Computed values

Co2PdNi2 [I4/mmm], (001) surface, 8.8 Å film; r²SCAN; density of states within about 0.2 eV of the Fermi level: 1.002 states/eV per atom; spin polarisation near the Fermi level: -71.92 %; largest spin moment on one atom: 2.091 μB
MgSc₅Se₆ (magnesium scandium selenide) [C2/m, #12], (010) face, 11.5 Å film; r²SCAN+D3(BJ)-ATM; density of states within about 0.2 eV of the Fermi level: 0.565 states/eV per atom
Pd6ZnSi [I4/mmm], (100) surface, 10.1 Å film; HSE03 (remark: doubtful); density of states within about 0.2 eV of the Fermi level: 0.427 states/eV per atom
ScAu5, (010) film, about 8 Å thick, with Pt for the outermost Au; HSE; density of states within about 0.2 eV of the Fermi level: 0.249 states/eV per atom
Pt-Ag compound Pt₆Ag₅ [C2/m, #12], (100) face, 14.7 Å film; r²SCAN; density of states within about 0.2 eV of the Fermi level: 0.738 states/eV per atom
ScTiP (scandium titanium phosphide) [P4/nmm, #129], (100) face, 13.0 Å film; r²SCAN; density of states within about 0.2 eV of the Fermi level: 0.995 states/eV per atom
Ti₂As (titanium arsenide), thin film exposing the (001) face, about 14 Å thick, with Nb for the outermost Ti; GGA-PBEsol; density of states within about 0.2 eV of the Fermi level: 0.639 states/eV per atom
Zr₂WVC₄ (zirconium tungsten vanadium carbide) [R3m, #160]; r²SCAN+SOC; density of states within about 0.2 eV of the Fermi level: 0.359 states/eV per atom
HfB (hafnium boride) [Cmcm, #63], (001) face, 9.6 Å film; HSE; density of states within about 0.2 eV of the Fermi level: 0.511 states/eV per atom
Nb-Ir-Al compound NbIr₄Al₅ [P4/mmm, #123], (110) face, 4.2 Å film; GGA-PBEsol; density of states within about 0.2 eV of the Fermi level: 0.636 states/eV per atom
AuNiSb (gold nickel antimonide) [F4̄3m, #216]; r²SCAN+rVV10; density of states within about 0.2 eV of the Fermi level: 0.503 states/eV per atom; mean Fermi velocity: 8.032 10⁵ m/s
Sr-Rh-Ag compound Sr₄RhAg, thin film exposing the (010) face, about 14 Å thick (on the ordered crystal's own axes), with La for the outermost Sr; HSE; density of states within about 0.2 eV of the Fermi level: 0.716 states/eV per atom
PdNiIn3 [P-3m1], (11-20) surface, 4.4 Å film; GGA-PBEsol (remark: doubtful); density of states within about 0.2 eV of the Fermi level: 0.531 states/eV per atom
Ba-Ag-Ga-Sn compound BaAg₂GaSn [P4/nmm, #129], (100) face, 11.8 Å film; r²SCAN+SOC; density of states within about 0.2 eV of the Fermi level: 0.547 states/eV per atom
Zr-Fe-In compound Zr₂FeIn [P4/mmm, #123]; PBEsol+SOC; density of states within about 0.2 eV of the Fermi level: 0.814 states/eV per atom; largest spin moment on one atom: 1.008 μB; largest orbital moment on one atom, in size: 0.028 μB
Y5PdIn4 [P4/mmm]; r²SCAN; density of states within about 0.2 eV of the Fermi level: 0.516 states/eV per atom
Pt2GeSi2 [P21/m], (010) surface, 5.4 Å film; HSEsol+SOC; density of states within about 0.2 eV of the Fermi level: 0.253 states/eV per atom
Y-Ni-Al compound YNi₂Al₂ [I4/mmm, #139]; GGA-PBEsol; density of states within about 0.2 eV of the Fermi level: 0.659 states/eV per atom; shear modulus (Hill average): 39.91 GPa; Young's modulus (Hill average): 107.7 GPa; elastic constant C11: 153.1 GPa; elastic constant C12: 99.05 GPa; elastic constant C13: 102.1 GPa
LaRu₂GeSi [I4mm, #107], (100) face, 4.2 Å film; HSE; density of states within about 0.2 eV of the Fermi level: 0.598 states/eV per atom
ScNi2Ga [Fm-3m], (110) surface, 6.3 Å film; BEEF-vdW; density of states within about 0.2 eV of the Fermi level: 0.722 states/eV per atom
GdPtSi (gadolinium platinum silicide) [I4₁md, #109]; GGA-PBEsol; density of states within about 0.2 eV of the Fermi level: 0.644 states/eV per atom; spin polarisation near the Fermi level: -0.51 %; largest spin moment on one atom: 7.011 μB
Y-Ir-Ag compound Y₄IrAg₃ [P4/mmm, #123], (110) face, 12.4 Å film; MVS (remark: doubtful); density of states within about 0.2 eV of the Fermi level: 0.711 states/eV per atom
Ca₃AuIn₃Ge₂ (calcium gold indium germanide) [P6̄2m, #189], (101̄0) face, 19.0 Å film; r²SCAN+SOC; density of states within about 0.2 eV of the Fermi level: 0.282 states/eV per atom
ScPo [P6₃/mmc, #194]; GGA-PBEsol; density of states within about 0.2 eV of the Fermi level: 0.932 states/eV per atom
Nb3Pd [Cmmm], (010) surface, 6.6 Å film; r²SCAN+SOC; density of states within about 0.2 eV of the Fermi level: 0.953 states/eV per atom
SrMgGa4 [P-6m2], (11-20) surface, 4.4 Å film; HISS (remark: doubtful); density of states within about 0.2 eV of the Fermi level: 0.422 states/eV per atom
NbFeGe (niobium iron germanide) [Pnma, #62], (100) face, 12.5 Å film; HSE03; density of states within about 0.2 eV of the Fermi level: 0.613 states/eV per atom
TiV2Mo [Fm-3m], (110) surface, 4.3 Å film; LDA; density of states within about 0.2 eV of the Fermi level: 1.611 states/eV per atom
Zn3Al [P4/mmm], (110) surface, 9.8 Å film; GGA-PBEsol; density of states within about 0.2 eV of the Fermi level: 0.408 states/eV per atom
ScZrSnC (scandium zirconium tin carbide) [P6̄m2, #187], (112̄0) face, 8.3 Å film; r²SCAN+D3(BJ)-ATM; density of states within about 0.2 eV of the Fermi level: 0.568 states/eV per atom
Ru-Cu-Al compound RuCuAl₃ [I4mm, #107], (110) face, 4.4 Å film; LDA (remark: doubtful); density of states within about 0.2 eV of the Fermi level: 0.502 states/eV per atom
W₄Mo₂C₃ (tungsten molybdenum carbide) [Cm, #8], (010) face, 4.5 Å film; HSE; density of states within about 0.2 eV of the Fermi level: 0.530 states/eV per atom